When missing O atom with 2 H atoms added, near the boundary of amorphous Al2O3 on amorphous SiO2 (1.2 Å into the amorphous Al2O3 from interface 1) is calculated with r2SCAN (remark: one site in one model; includes a wider rearrangement of the stack; an unsure charge correction; a lower structure may be missing; the passivant doesn't stay bonded at the defect; not checked against measurements), the binding energy, positive = bound, referenced to 2 separate H interstitial atoms 2.1 Å into the amorphous Al2O3, at EF = EV(a-Al2O3) is -0.08 eV. We ran HSE06 on ZrO2 in the tetragonal P42/nmc structure with Se substituted on 3.12% of the anion sites (stress-free, Zr32O62Se2 cell) (remark: the same calculation in r2SCAN+rVV10 missed its lab check; the tetragonal cell is distorted, and is tetragonal only on average; the cell is held, and may deform if free) and found that its mean static relative permittivity at constant strain is 32.2, its smallest principal component of the clamped static dielectric tensor is 20.6, its ε2^S (static, ε1^S ≤ ε2^S ≤ ε3^S, principal values) is 35.4 and its largest principal static relative permittivity ε^S is 40.7. When a Ga atom (bonded to 5 O; 3.58 Å from the defect) at an O vacancy (charge 0; the missing O was bonded to 3 Ga; nearest metals Ga at 1.5 Å, Ga at 1.6 Å, Ga at 2.1 Å, Ga at 3.6 Å and Ga at 3.7 Å) in amorphous Ga-Zn-O with Ga:Zn = 5:1 is calculated with r2SCAN (remark: such values missed their lab check; a learned potential made the glass), the ⁷¹Ga quadrupole coupling constant (C_Q) is -22.0 MHz and the quadrupolar asymmetry parameter ηQ is 0.30. When GaAlAs2 (P-4m2) with Be on 12.5% of the Al sites (1.4×10²¹ cm⁻³) (ordered alloy, periodic array of neutral dopants, at the undoped r2SCAN lattice) is calculated with r2SCAN (remark: not checked against measurements), the mean Δa/a0 (free cell) is -0.544 %, the c-axis lattice strain upon cell relaxation is -0.552 %, the fractional change in lattice spacing normal to c if the supercell were relaxed is -0.539 %, the linear lattice strain per unit dopant concentration is -3.97 Å³ and the calculated Eg(strained) − Eg(unstrained) for the dopant-induced lattice strain alone is 0.052 eV. When the reaction Ge-H* + WF6 → Ge-WF5* + HF (ligand exchange on a hydrogen-ended surface) on H-terminated Ge(111) with one H per top-layer Ge atom (1.25 nm² cell) is calculated with HSE06-D3(BJ)//r²SCAN+rVV10 with a ωB97M-V cluster correction (remark: not checked against measurements), the E_rxn (separated products vs. separated reactants) is 0.70 eV, the product-complex energy relative to the separated reactants (products adsorbed, not yet desorbed) is 0.61 eV and the desorption energy of the gaseous product is 0.09 eV. We ran r²SCAN+rVV10 on tin disulfide [P-3m1] (1T polytype, in tension along [2-1-10], other stresses relaxed) (remark: past the first instability in r2SCAN+rVV10) and found that its transverse strain perpendicular to the loading direction and to [01-10] at 32.5% tensile strain is -12.7 % and its transverse strain perpendicular to the loading direction and to [01-10] at 35% tensile strain is -14.0 %. We ran r²SCAN+rVV10 on initially bare rutile TiO2(110), after replacing 7.8 O per nm² by S (1.15 nm² cell) (remark: from a provisional projection; sensitive to the slab's thickness) and found that its ICOHP_avg,before of retained Ti–O back bonds for surface Ti that ends up bonded to 2 added S is -4.01 eV and its back-bond strength as mean ICOHP after modification, intact Ti–O bonds of surface Ti bonded to 2 added S is -3.98 eV. When the oxidation of the Si–Sn bond in the SiGeSn cluster model SiH2(OH)-SnH3 by H2O2 in aqueous solution (3 further explicit waters, etchant at 1 mol/L, multistep oxidation) is calculated with ωB97M-V/C-PCM//B3LYP-D4 (remark: this method missed its lab check; in ωB97M-V/SMD it lies below a neighboring minimum, so is no barrier from that side), the first transition-state Gibbs energy referenced to infinitely separated reactants (silicon–oxygen bond formation and 2 hydrogen transfers, 25 °C) is 73.9 kJ mol⁻¹ and the ΔG(TS2, 2 H transfers) vs. separated reactants at 25 °C is 72.6 kJ mol⁻¹. When a silver dopant on a germanium site (AgGe) in rutile germanium dioxide [P4_2/mnm] (net spin 2 μB at charge -1 and 1 μB at charge -2) is calculated with r²SCAN + one-dimensional multiphonon theory with HSE06 coupling (remark: such values missed their lab check badly, and real capture can be far faster), the direct multiphonon-emission cross section for conduction-band electron capture at 300 K, q = -1 is 5e-19 cm². When Si_C near the interface of SiO2 on polar 4H-SiC faces, structure model 3 (3.8 Å into the 4H-SiC from interface 1, the Si face, (0001), of 4H-SiC against SiO2, at a site bonded to 4 Si) is calculated with HSE06 (remark: one site in one model; shallow levels aren't counted), the favored charge state with the Fermi energy at the 4H-SiC VBM is 1 e and the stable charge state for EF at the 4H-SiC conduction band minimum is 0.00 e. We ran rev-vdW-DF2 on gaseous Co(tmeda)(C3H9SSi)2 (C3H9SSi has SMILES C[Si](C)(C)[S-]) (from the crystal with space group C2/c, 6 formula units per primitive cell) and found that its magnitude of the molecular dipole is 6.84 D, its average length of the Co–S bonds is 2.203 Å and its average length of the Co–N bonds is 2.140 Å. We ran r2SCAN on the fcc Cu Σ7(111) twist GB with a solute In atom (most stable site, one solute atom per 1.16 nm²) and found that its shortest In-Cu distance from the solute is 2.45 Å, its Bader charge of the In solute is 0.44 e and its Voronoi polyhedral volume of the In solute atom is 13.5 Å³.